Simulation summary

antipolar Pbca phase of HfO₂ with 3.12% cation-site Nb and 1.56% anion-site N substitution, σ = 0, single SQS configuration, Hf₃₁NbO₆₃N / r²SCAN (remark: not checked against measurements) / shortest pseudocubic lattice parameter 5.002 Å / intermediate pseudo-cubic cell parameter 5.060 Å / longest cell edge in the pseudocubic setting 5.229 Å
polar orthorhombic (Pca21) ZrO₂ with Ti on 6.25% of the cation sites, in-plane cell vectors of the polar phase's (111) plane scaled by -2% biaxial strain, own orientation of lowest energy, one special quasi-random Zr₃₀Ti₂O₆₄ cell / GGA-PBEsol (remark: not checked against measurements) / shortest pseudocubic lattice parameter 5.001 Å / intermediate pseudo-cubic cell parameter 5.014 Å / longest cell edge in the pseudocubic setting 5.201 Å
P21/c ZrO₂ with 3.12% of the cations replaced by Ba, charge-balanced by O vacancies at 1.56% site concentration, in-plane cell vectors of the polar phase's (001) plane scaled by -1% biaxial strain, own orientation of lowest energy, one special quasi-random Zr₃₁BaO₆₃ cell / LDA (remark: not checked against measurements) / shortest pseudocubic lattice parameter 4.967 Å / intermediate pseudo-cubic cell parameter 5.180 Å / longest cell edge in the pseudocubic setting 5.282 Å
HfO₂, o-phase, Pbca, antipolar, in-plane lattice fixed to the polar phase's (111) plane at 0% biaxial strain, most stable orientation of this phase / r²SCAN (remark: not checked against measurements) / shortest pseudocubic lattice parameter 5.015 Å / intermediate pseudo-cubic cell parameter 5.062 Å / longest cell edge in the pseudocubic setting 5.236 Å
t-HfO₂ (P42/nmc) with 3.12% N on the anion sites and 1.56% compensating O vacancies (per O site), unstrained Hf₃₂O₆₁N₂ supercell / LDA (remark: not checked against measurements; the tetragonal cell is distorted, and is tetragonal only on average) / shortest pseudocubic lattice parameter 5.013 Å / intermediate pseudo-cubic cell parameter 5.027 Å / longest cell edge in the pseudocubic setting 5.087 Å
O-deficient Ge-doped monoclinic ZrO₂ (P21/c), 3.12% of cations replaced by Ge and 1.56% of O sites vacant without charge compensation, σ = 0, single SQS configuration, Zr₃₁GeO₆₃ / r²SCAN (remark: not checked against measurements) / shortest pseudocubic lattice parameter 5.150 Å / intermediate pseudo-cubic cell parameter 5.232 Å / longest cell edge in the pseudocubic setting 5.337 Å
tetragonal ZrO₂ (P42/nmc) with cation sites 6.25% occupied by Si and O sites 3.12% vacant, uncompensated, σ = 0, single SQS configuration, Zr₃₀Si₂O₆₂ / HSE (remark: not checked against measurements) / shortest pseudocubic lattice parameter 5.055 Å / intermediate pseudo-cubic cell parameter 5.062 Å / longest cell edge in the pseudocubic setting 5.171 Å
Si-substituted ZrO₂ (monoclinic, P21/c) with a Si cation fraction of 18.8%, σ = 0, single SQS configuration, Zr₂₆Si₆O₆₄ / HSE (remark: not checked against measurements; a more distorted form of the stress-free monoclinic phase is lower) / shortest pseudocubic lattice parameter 5.042 Å / intermediate pseudo-cubic cell parameter 5.079 Å / longest cell edge in the pseudocubic setting 5.332 Å
t-HfO₂:Gd (P42/nmc) with 12.5% Gd on the cation sublattice and 3.12% charge-compensating V_O on the O sublattice, in-plane cell vectors of the polar phase's (001) plane scaled by -2% biaxial strain, own orientation of lowest energy, one special quasi-random Hf₂₈Gd₄O₆₂ cell / r²SCAN (remark: not checked against measurements; the tetragonal cell is distorted, and is tetragonal only on average) / shortest pseudocubic lattice parameter 4.976 Å / intermediate pseudo-cubic cell parameter 5.168 Å / longest cell edge in the pseudocubic setting 5.196 Å
t-ZrO₂:Sc (P42/nmc) with 6.25% Sc on the cation sublattice and 1.56% charge-compensating V_O on the O sublattice, σ = 0, single SQS configuration, Zr₃₀Sc₂O₆₃ / r2SCAN+rVV10 (remark: not checked against measurements) / shortest pseudocubic lattice parameter 5.079 Å / intermediate pseudo-cubic cell parameter 5.079 Å / longest cell edge in the pseudocubic setting 5.175 Å
t-HfO₂:La (P42/nmc) with 12.5% La on the cation sublattice and 3.12% charge-compensating V_O on the O sublattice, in-plane cell vectors of the polar phase's (111) plane scaled by 0% biaxial strain, own orientation of lowest energy, one special quasi-random Hf₂₈La₄O₆₂ cell / LDA (remark: not checked against measurements; the tetragonal cell is distorted, and is tetragonal only on average; nearer to cubic than to tetragonal) / shortest pseudocubic lattice parameter 5.083 Å / intermediate pseudo-cubic cell parameter 5.099 Å / longest cell edge in the pseudocubic setting 5.134 Å
antipolar orthorhombic Pbca ZrO₂ with cation fractions of 6.25% yttrium and 6.25% niobium, σ = 0, single SQS configuration, Zr₂₈Y₂Nb₂O₆₄ / LDA (remark: not checked against measurements) / shortest pseudocubic lattice parameter 4.994 Å / intermediate pseudo-cubic cell parameter 5.038 Å / longest cell edge in the pseudocubic setting 5.212 Å
tetragonal (P42/nmc) HfO₂ co-doped with 6.25 at.% Y and 6.25 at.% Nb (cation basis), in-plane cell vectors of the polar phase's (001) plane scaled by 0% biaxial strain, own orientation of lowest energy, one special quasi-random Hf₂₈Y₂Nb₂O₆₄ cell / LDA (remark: not checked against measurements; the tetragonal cell is distorted, and is tetragonal only on average) / shortest pseudocubic lattice parameter 4.989 Å / intermediate pseudo-cubic cell parameter 5.018 Å / longest cell edge in the pseudocubic setting 5.189 Å
P21/c Hf₀.₅Zr₀.₅O₂ with 12.5% of the cations replaced by Fe, charge-balanced by O vacancies at 3.12% site concentration, σ = 0, single SQS configuration, Hf₁₄Zr₁₄Fe₄O₆₂ / HSE (remark: not checked against measurements) / shortest pseudocubic lattice parameter 5.124 Å / intermediate pseudo-cubic cell parameter 5.154 Å / longest cell edge in the pseudocubic setting 5.306 Å
t-Hf₀.₅Zr₀.₅O₂:Zn (P42/nmc) with 3.12% Zn on the cation sublattice and 1.56% charge-compensating V_O on the O sublattice, in-plane cell vectors of the polar phase's (001) plane scaled by +2% biaxial strain, own orientation of lowest energy, one special quasi-random Zr₁₆Hf₁₅ZnO₆₃ cell / r²SCAN (remark: not checked against measurements; the tetragonal cell is distorted, and is tetragonal only on average) / shortest pseudocubic lattice parameter 5.077 Å / intermediate pseudo-cubic cell parameter 5.150 Å / longest cell edge in the pseudocubic setting 5.366 Å
indium- and tantalum-codoped HfO₂, space group Pbcn (No. 60), cation-site fractions 6.25% In and 6.25% Ta, σ = 0, single SQS configuration, Hf₂₈In₂Ta₂O₆₄ / GGA-PBEsol (remark: not checked against measurements) / shortest pseudocubic lattice parameter 4.896 Å / intermediate pseudo-cubic cell parameter 5.200 Å / longest cell edge in the pseudocubic setting 5.724 Å